We ran M06-2X on GaBP2 [Pmc21] and found that its calculated bandgap is 3.4 eV.